First-principles data

the intermediate in the aqueous cleavage of the Si-Si bond of Si(SiH3)2(OH)-SiH3 (a cluster model of silicon) by water (3 further explicit waters, in pure water, associative path; at this point: adduct) was studied in B3LYP-D4/C-PCM, where its Si–Si_LG distance (LG: leaving group) equals 2.360 angstrom.
Within r2SCAN+rVV10, centrosymmetric orthorhombic (Pbcn) HfO₂ with Gd dopants on 3.12% and Ta dopants on 3.12% of the metal sites (fully relaxed Hf₃₀GdTaO₆₄ supercell, one special quasi-random structure) is found to have an effective coordination number (ECN) of Gd of 5.8, a mean interatomic distance from Gd to its bonded neighbors of 2.257 angstrom, an effective coordination number (ECN) of Hf of 5.8, a mean interatomic distance from Hf to its bonded neighbors of 2.081 angstrom, an effective coordination number (ECN) of Ta of 5.7 and a mean interatomic distance from Ta to its bonded neighbors of 1.990 angstrom.
Within HSE06//r2SCAN+rVV10, GaN(0001), with OH on three in four of the top Ga atoms and H2O on the rest, after replacing 2.9 OH per nm² by Cl (1.05 nm² cell) (remark: the polar slab has an unscreened field; the starting surface has a lower form) is found to have a vacuum level shift relative to the unmodified surface, referenced to the electrostatic potential deep in the slab of 0.41 eV.
Within LAK + Boltzmann transport, bcc W(110) with a thin WO₃ capping layer made by melt-quenching (layer coverage 42 nm⁻², mean over 2 configurations, surface supercell area 114 Å²) (remark: the same calculation in r2SCAN missed its lab check; a learned potential made the layer) is found to have a diffuse scattering fraction 1 - p (0 for specular scattering) of 0.682, a ⟨Δρ·d⟩ per surface, average over current directions, thick film of 11.13 μΩ cm nm, a thickness-normalised excess resistivity Δρ·d for one surface of a thick film, current in the [001] direction of 15.31 μΩ cm nm and a thickness-normalised excess resistivity Δρ·d for one surface of a thick film, current in the [1-10] direction of 6.93 μΩ cm nm.